Calculations on one added water molecule (whole or as two hydroxyls) in amorphous InGaZnO4 (cooled at 270 K/ps) (at a site beside a void where it rests at charge 0 as two hydroxyls, with O bonded to Zn at 2.12 Å, In at 2.20 Å, In at 2.26 Å, and O bonded to Zn at 1.92 Å, In at 2.10 Å, Fermi level at the conduction band minimum, against water vapour) with HISS (remark: a learned potential made the glass; not checked against measurements, and a related check on crystals missed; without dispersion; one site in one model) yield an energy required to form the defect in charge state 0 of -2.05 eV. Calculations on a substitutional chlorine impurity (Cl_O) in amorphous In-Ga-Zn-O of composition In:Ga:Zn = 2:1:2 (Fermi level at the conduction band minimum, against ½Cl2 and ½O2) with DFT-r2SCAN (remark: a learned potential made the glass; not checked against measurements) yield a SD of E_form over sites (charge state +1) of 0.42 eV. Calculations on the reaction Ru(dmbd)(CO)3 → Ru(dmbd)(CO)2* + CO (Ru(dmbd)(CO)3 = tricarbonyl(2,3-dimethylbutadiene)ruthenium) at a full inhibitor layer of acetic acid (bound by AcOH + OH* → C2H3O2* + H2O; 3.4 per nm²), less one molecule per cell, on amorphous SiO2 with 4.1 OH per nm² (1.45 nm² cell) with r²SCAN+rVV10 (remark: one patch of a glass that a learned potential made; the slab has a lower form) yield a transition-state Bader charge of the reacting O atom of -1.67 e, a transition-state Bader charge of the reacting Ru atom of 0.82 e and a transition-state Bader charge of the reacting C atom of 1.16 e. Calculations on Re_Ru at an edge ⟨a⟩ dislocation with a prismatic glide plane in ruthenium metal (P6₃/mmc) (Burgers vector 1/3⟨11-20⟩, line along [0001], glide plane (1-100), one defect per 8.5 Å of line) with RPBE on PBEsol geometries (remark: the same calculation in r2SCAN missed its lab check in other metals) yield an Eb to the dislocation, positive if attractive of 0.14 eV. Calculations on the abstraction MoCl₅(g) + SiH₃(g) → MoCl₄(g) + SiH₃Cl(g) with r²SCAN-D4//ωB97X-D3(BJ) (remark: the same calculation in ωB97M-V missed its lab check on transition metals' reaction enthalpies) yield a ΔrH(298 K) of -241.4 kJ/mol. Calculations on the Wᵢ defect in zinc-blende aluminum arsenide (with the pure elements as reservoirs) with r²SCAN with HSE06 band edges (remark: a lower state may be missing; not checked against measurements) yield a defect formation energy at mid-gap of 4.26 eV and a most stable charge state with the Fermi level at midgap of 1 e. With DFT-r2SCAN, we obtain for the Coᵢ defect in baddeleyite-type hafnia (net spin 2 μB at charge +1 and 1 μB at charge 0, in a metastable form at charge +1) (remark: the host also self-traps holes; such values missed their lab check) a luminescence band width at 0 K for capture of a hole by the defect with charge 0 of 0.46 eV. Calculations on gaseous Ru(NH2)3⁻ (singlet, anion of: triamidoruthenium) with ωB97X-D3(BJ) yield a central atom–ligand distance d(Ru–N) of 1.884 angstrom and a N-Ru-N bond angle of 120 deg. With LAK on r²SCAN geometries, we obtain for an O atom (bonded to 3 Ga; 3.75 Å from the defect) at interstitial H (charge +1; as a hydroxyl; nearest metals Ga at 2.4 Å, Zn at 2.5 Å, Zn at 2.5 Å, Ga at 2.7 Å and Ga at 2.8 Å) in amorphous Ga-Zn-O with Ga:Zn = 2:1 (remark: such values missed their lab check; a learned potential made the glass) a ¹⁷O quadrupole coupling constant (C_Q) of 5.66 MHz. Calculations on wurtzite AlN co-doped with Hf on 4.17% of cation sites and C on 4.17% of anion sites (stress-free, one quasi-random Al46Hf2C2N46 cell, single domain) with r²SCAN+rVV10 (remark: this method missed its lab check) yield a piezoelectric strain coefficient d33 of 7.2 pm/V, a piezoelectric strain coefficient d31 of -2.7 pm/V, a piezoelectric strain coefficient d15 of -2.3 pm/V and a film piezoelectric modulus d33,f under substrate clamping, along c of 5.53 pm/V. With ωB97M-V//ωB97X-D3(BJ), we obtain for gaseous FeBr2(CO) (name: dibromo(carbonyl)iron) (remark: not checked against measurements; unsure, as CCSD(T) disagrees) a vertical ionisation energy (VIE) of 9.65 eV. With r²SCAN on r²SCAN+rVV10 geometries, we obtain for the reaction Si-CH3 + H2S → Si-SH + CH4 of one molecule with one Si-CH3 bond in hydrogenated amorphous silicon carbonitride (SiCN:H) with 39% H (modelled as Si36N22C28H54) (at one 1.85 Å bond picked as typical, with the attacked Si bonded to 1 H, 2 N and 1 C, and the leaving C to 3 H and 1 Si at angles of 110°, 111° and 111° to the bond) (remark: the same calculation in r2SCAN+rVV10 missed its lab check on reaction energies; the glass is a bond-switching model) a reaction energy ΔE (from the isolated molecule and bare glass, byproduct released as gas, negative if favorable) of -0.80 eV. Calculations on BuSH adsorbed on Si0.5Ge0.5(100)-(2×1), with one H on each dimer atom (coverage 0.82 per nm², intact) with RPBE-D3//r²SCAN+rVV10 (remark: not checked against measurements; one random arrangement of the alloy) yield an electronic adsorption energy ΔE_ads, exothermic negative of -0.40 eV. With DFT-PBEsol, we obtain for the 8-formula-unit anatase TiO₂ supercell with 1 Si substituted for Ti ((101) film at 0% biaxial strain, space group P-42m) (remark: not checked against measurements) a lowest Γ-point optical phonon frequency (24-atom cell, no LO-TO splitting) of 70 cm^-1 and a maximum optical phonon frequency at Γ (24-atom cell, LO–TO splitting neglected) of 827 cm^-1. Calculations on the aqueous conversion of [In(C6H5O7)(H2O)3] (octahedral, singlet, ligand bound by 1 alcohol O and 2 carboxyl O, protonated at carboxyl O) to [In(C6H6O7)(OH)(H2O)2] (octahedral, singlet, ligand bound by 1 alcohol O and 2 carboxyl O, protonated at carboxyl O ×2) (balanced by liquid water; ligand, in any protonation state: citrate) with ωB97M-V/SMD//B3LYP-D4 with no outer waters (remark: not checked against measurements) yield a ΔG⦵ at 25 °C of 17.1 kJ/mol. With scalar-relativistic ωB97M-V, we obtain for an isolated neutral K–Pt atom pair (lowest electronic state found, relative to the separate atoms) (remark: not checked against measurements; lacks spin-orbit coupling, which matters here) an E_int at R = 1 Å of 145.5 eV, an E_int at R = 1.1 Å of 91.80 eV, an E_int at R = 1.2 Å of 58.26 eV, an E_int at R = 1.3 Å of 36.72 eV, an E_int at R = 1.4 Å of 22.75 eV and an E_int at R = 1.5 Å of 13.71 eV.